DFT results

At the HSE06 on r2SCAN geometries level, a Zn atom (bonded to 5 O; to 4 O without the defect; 3.44 Å from the defect) at an O vacancy (charge +2; the missing O was bonded to 1 In and 3 Zn; nearest metals Zn at 2.0 Å, Zn at 2.0 Å, In at 2.4 Å, Zn at 2.5 Å and Zn at 2.9 Å) in amorphous In-Ga-Zn oxide (In:Ga:Zn = 1:3:6) (remark: such values missed their lab check; a learned potential made the glass) shows a ⁶⁷Zn quadrupole coupling constant (C_Q) of -17.9 MHz.